DFT results

| formula | symmetry | case | method | remark | result |
|---|---|---|---|---|---|
| orthorhombic FeSb2 (0 0 1) | Pnnm | t_film = 7.8 Å | DFT (LDA) | doubtful | workfunction 4.52 eV |
| Nb2CoIrPb2 | P-4m2 | - | HISS | - | compression modulus 181 GPa |